* orthorhombic La2Rh4ZnGe3 (C222), Sn_Ge center (4-fold site), 1/9 substitution: r2SCAN+SOC density of states within about 0.4 eV of the Fermi energy 0.579 states/eV per atom
* tetragonal Mg2AgGa8 (P4/mmm), neutral Ag_Ga center (site 2 of 3), 33-atom supercell: MS-PBEl density of states within about 0.4 eV of the Fermi energy 0.347 states/eV per atom
* VSe2 (P63/mmc), Sb substituting for Se (site 1 of 2), 12.5% Sb: r2SCAN+D3(BJ) density of states within about 0.4 eV of the Fermi energy 0.471 states/eV per atom, spin polarization near E_F 33.72 %, net μ_spin per cell 4.385 Bohr magnetons, largest local magnetic moment (spin contribution) 1.419 Bohr magnetons
* tetragonal La2Zn3GaGe4 (P-4m2): DFT (PBEsol) density of states within about 0.4 eV of the Fermi energy 0.350 states/eV per atom
* orthorhombic Ti2CoNi (Amm2): r2SCAN+rVV10 density of states within about 0.4 eV of the Fermi energy 0.750 states/eV per atom
* orthorhombic Y4PtAl3 (Pmm2), Cu_Pt center, 1/4 substitution: DFT (PBEsol) density of states within about 0.4 eV of the Fermi energy 0.876 states/eV per atom
* orthorhombic Sc3CAs (Cmcm), La_Sc center (14-fold site), 5.56% La-doped: optPBE-vdW density of states within about 0.4 eV of the Fermi energy 0.783 states/eV per atom
* orthorhombic YScAg4 (Cmmm): hybrid DFT (HSE06) density of states within about 0.4 eV of the Fermi energy 0.331 states/eV per atom